| Formula | Case | Functional | Remark | Average Si-Ru bonding distance, added atoms to substrate atoms [Å] | Average Ti-Ru bonding distance, added atoms to substrate atoms [Å] |
|---|---|---|---|---|---|
| C54 TiSi2(001) under a thin melt-quenched Ru layer | layer of 30 atoms per nm², mean of 2 samples, 157 Å² surface cell, with a the shortest axis and c the longest | r2SCAN | a learned potential made the layer; the bare face reconstructs in this cell | 2.52 | 2.64 |